Computed values

bare GaN(10-10), reaction Sc (adatom) + Ga (top layer) → Sc (top layer) + Ga (adatom) (an adatom's exchange into the top layer), 1.32 nm² surface cell; r2SCAN+rVV10; zero-point correction to the activation barrier -0.01 eV; zero-point correction to the reaction energy 0.01 eV
SiHOH on the Mo/Si-terminated (110) surface of tetragonal MoSi<sub>2</sub>; rev-vdW-DF2 (remark: this method missed its lab check); formation energy (against H2O(g), SiH4(g) and H2(g)) -1.76 eV
interface between two L1_2-Al<sub>3</sub>Sc(111) slabs with 8.1 interfacial N atoms per nm², from bottom to top, no twist between close-packed directions, aligned leads; r2SCAN (remark: an idealized interface; a lower structure may exist); mean Bader charge of the interlayer's N atoms -2.57 e; shortest N-Al distance 1.99 Å; shortest N-Sc distance 2.21 Å
gaseous ScCp2Br; PBE0-D3(BJ); dipole moment 3.79 D; HOMO energy -6.45 eV; theoretical HOMO-LUMO gap 4.62 eV; zero-point energy 446.0 kJ/mol; standard entropy at 298 K 453 J/(mol K); harmonic wavenumber of the strongest infrared band 815 cm-1
cleavage of hydrogen from surface-bound SiH<sub>2</sub>Cl<sub>2</sub>, with SiHCl<sub>2</sub> and H both staying adsorbed, on TaSi<sub>2</sub>(10-12) terminated by silicon; rev-vdW-DF2 (remark: not checked against measurements); reaction energy (each species adsorbed separately) -0.35 eV
indium gallium zinc oxide (InGaZnO<sub>4</sub>) (space group P2/m), O–Mg defect pair (O<sub>i</sub>–Mg<sub>Zn</sub>), Ga and Zn ordered in rows, charge -2, atom: Ga with 5 O at 1.87 to 1.99 Å, 1.9 Å from the defect; HSE06 ΔSCF on r2SCAN geometries (remark: such values missed their lab check, which had only other elements); core-level Ga 2p binding-energy shift (relative to the perfect crystal) -1.04 eV
zinc-blende GaAs (space group F-43m), Cu on Ga's site next to O on As's site, in its lowest form at each charge; r2SCAN; lowest principal value of the elastic dipole (positive if it expands the crystal) (charge -1, Fermi level at the valence band top) -11.7 eV; middle principal value of the elastic dipole (positive if it expands the crystal) (charge -1, Fermi level at the valence band top) -11.7 eV; highest principal value of the elastic dipole (positive if it expands the crystal) (charge -1, Fermi level at the valence band top) -4.8 eV
intermetallic CaZn<sub>2</sub>Al<sub>2</sub> (space group I4/mmm), orientation-averaged, single crystal, diffuse surface scattering (p = 0); RPBE + a Boltzmann size-effect model (remark: not checked against measurements; its bulk resistivity comes from a calculation that missed its lab check); square-wire resistivity at 295 K (5 nm wide) 33.8 μΩ cm; square-wire resistivity at 295 K (10 nm wide) 21.7 μΩ cm; square-wire resistivity at 295 K (20 nm wide) 15.5 μΩ cm; square-wire resistivity at 295 K (50 nm wide) 11.9 μΩ cm
initially bare anatase TiO2(101), after replacing 0.9 O per nm² by S, reaction O(surface) + 1/2 S2(g) → S(surface) + 1/2 O2(g), 1.16 nm² cell; r2SCAN+rVV10 (remark: not checked against measurements); mean reaction energy (from zero up to this coverage) 1.88 eV
BaCu (space group P63/mmc), r2SCAN structure; r2SCAN (remark: without dispersion, so weakly bound layers or chains may lie too far apart); mean Fermi velocity 4.94 ×10⁵ m/s
HF<sub>2</sub>⁻ attack on a SiF<sub>3</sub>-OSi(OH)<sub>3</sub> cluster representing SiO<sub>2</sub> with Si–O bond rupture in aqueous medium, 3 additional explicit waters, etchant concentration 1 mol/L, associative mechanism, alternative to the lowest-energy path located; DLPNO-CCSD(T)/CBS//B3LYP-D4 plus ωB97M-V/SMD solvation (remark: this method missed its lab check); Gibbs energy barrier at 25 °C (largest rise from the reactants or any minimum reached first) 27.6 kJ/mol
originally adsorbate-free NiSi(010) (space group setting Pnma, shortest cell edge b) after an uptake of 28.3 H atoms/nm², 1.13 nm² surface cell; r2SCAN+rVV10 (remark: a rebuilt layer, which a real surface needn't reach; from a provisional projection; the starting surface has a lower form); mean H-Ni ICOHP (added H bonded to 2 Ni) -1.57 eV; mean H-Ni bond order ICOBI (added H bonded to 2 Ni) 0.20
F⁺ fragment ion production via e⁻ + OsOF<sub>2</sub> → OsOF + F⁺ + 2e⁻ in the gas phase; ωB97M-V//ωB97X-D3(BJ) (remark: not checked against measurements); thermochemical threshold energy at 0 K 22.14 eV
short-circuited metal-insulator-metal stack (metal: Ta(110), insulator: wurtzite GaN(0001)), 8 cation planes thick, bcc Ta strained to fit the film, single domain, planes counted from the interface that the polarization points away from; r2SCAN+rVV10 (remark: not checked against measurements; an interface reacted); mean cation Bader charge in cation plane 1 0.75 e; mean cation Bader charge in cation plane 2 1.61 e; mean cation Bader charge in cation plane 3 1.62 e; mean cation Bader charge in cation plane 4 1.62 e; mean cation Bader charge in cation plane 5 1.62 e; mean cation Bader charge in cation plane 6 1.61 e
F-covered amorphous HfO<sub>2</sub> (6.7 F atoms/nm²), reaction Hf* + 4 F* + 3 Hhfac(g) → Hf vacancy + HfF(hfac)3(g) + 3 HF(g) at a top Hf atom (originally bonded to 5 F and 1 O), 1.19 nm² surface cell; RPBE//r2SCAN+rVV10 (remark: r2SCAN+rVV10 missed its lab check on which materials etch; one patch of a glass that a learned potential made; the surface is metastable, as it has a lower form); overall reaction energy per atom removed 2.34 eV
Ni_Hf point defect in suspended monolayer 1T-HfS<sub>2</sub>; HSE06 (remark: such sites, shapes and spins missed their lab check); distance from the Ni atom to its nearest neighbour, S (charge 0) 2.33 Å; Bader charge of the Ni atom (charge 0) 0.88 e; net spin moment (charge -1) 1 μB; distance from the Ni atom to its nearest neighbour, S (charge -1) 2.34 Å; Bader charge of the Ni atom (charge -1) 0.88 e; net spin moment (charge -2) 2 μB
alpha-Al2O3 (space group R-3c), interstitial Si, in the lowest form on its migration path; PBEsol (remark: not checked against measurements); relaxation volume (charge 0) 28.0 Å³
β-Si<sub>3</sub>N<sub>4</sub>(0001) slab carrying 6.0 OH and 6.0 NH surface groups per nm², reaction OH* + aniline → NHPh* + H2O, 1.50 nm² periodic slab, gas held at 10 Pa; transition-state theory on optB88-vdW//r2SCAN+rVV10 (remark: not checked against measurements; the slab has a lower form); Arrhenius activation energy of desorption of the gaseous product (250 °C) 0.41 eV; log10 of the rate constant of desorption of the gaseous product in s⁻¹ (250 °C) 11.3
a free-standing (101) film of 6 cation layers cut from rutile (P42/mnm) SnO2, in-plane lattice relaxed, with areas as cut, bare; one-shot HSE06 on r2SCAN+rVV10 orbitals and geometries (remark: this method missed its lab check; the k-mesh can miss a band edge); ionisation energy (from the bulk band edge, mean of both faces) 8.69 eV
dissociation of SiHCl* into SiCl* and H* on the Si-terminated TiSi(210) surface (lattice parameters b < c < a); r2SCAN+rVV10//rev-vdW-DF2 (remark: not checked against measurements); reaction energy (each species adsorbed separately) 0.26 eV
gas-phase dissociative electron attachment e⁻ + NbEtF4 → NbF4 + C2H5⁻; ωB97M-V//ωB97X-D3(BJ) (remark: not checked against measurements); thermochemical threshold energy at 0 K 2.41 eV
reaction SnH(OH)<sub>2</sub>(g) + e⁻ → SnH(OH)(g) + OH⁺(g) + 2e⁻; ωB97M-V//ωB97X-D3(BJ) (remark: not checked against measurements); thermochemical threshold energy at 0 K 15.34 eV
wurtzite AlN alloyed with Sc at 16.7% of the cation sites, (0001) film, equibiaxial strain -2%, one SQS realization (Al<sub>40</sub>Sc<sub>8</sub>N<sub>48</sub>), single polarization domain; r2SCAN (remark: not checked against measurements); elastic constant C11 379 GPa; elastic constant C12 166 GPa; elastic constant C13 127 GPa; elastic constant C33 342 GPa; elastic constant C44 99 GPa
zincblende indium(III) phosphide (space group F-43m), Ga-on-In substitution (Ga<sub>In</sub>); DD-RSH-CAM; only stable charge 0.00 e